Simulation summary

We ran DD-RSH-CAM on O-site H in alpha-Al2O3 in R-3c, #167 (remark: this charge state isn't settled) and found that its minimum H–Al interatomic distance in charge state -2 is 1.60 Å, its H dopant offset from the lattice site at q = -2 is 1.21 Å, its minimum H–Al interatomic distance in charge state -3 is 1.65 Å and its H dopant offset from the lattice site at q = -3 is 1.23 Å.